DFT results

CdPd (P-6m2) by PET-OMat-S (machine-learned potential) (remark: without LO-TO splitting) -> highest zone-center phonon 189 cm⁻¹